Computed values

[r²SCAN] Cd2HgSe2Te (Cm), (010) surface, 4.4 Å film: ionization potential = 5.7 eV
[SevenNet-l3i5 (machine-learned potential)] Co3Ni5Cu2 (P3m1): Hill-averaged shear modulus GH = 72.95 GPa, VRH Young's modulus = 197.0 GPa, stiffness matrix element C11 = 342.2 GPa, stiffness matrix element C12 = 200.1 GPa, stiffness matrix element C13 = 137.8 GPa, stiffness matrix element C33 = 346.5 GPa
[EV93] Pt3Cu8 (C2/m), Cu_Pt^0 (next to 11 Cu and 1 Pt), 33-atom supercell: DOS within ~0.4 eV of EF = 0.343 states/eV per atom
[MS-PBEl] Pt4SSe5Te2 (P1): DOS within ~0.4 eV of EF = 0.277 states/eV per atom
[r²SCAN] BaNbP2O8 (P-3m1), Sn substituting for P, 1 in 6: DOS within ~0.4 eV of EF = 0.005 states/eV per atom
[SevenNet-0 (machine-learned potential)] MgAu8Al2 (P-1), neutral Au vacancy (13-fold site), 33-atom cell, from the pure elements: defect formation energy = 0.2 eV
[r²SCAN] tavorite-type HFeSO5 (C2/c), neutral O vacancy (site 2 of 3), 32-atom cell (remark: not the ground state): calculated max. energy gap near EF = 1.055 eV, calculated HOMO-LUMO energy gap ΔEHL = 1.055 eV
[AM05] BaWN3 (P1), O substituting for N (site 5 of 6), 1 in 18: total magnetic moment per cell = 1 Bohr magnetons, largest atomic spin magnetic moment = 0.386 Bohr magnetons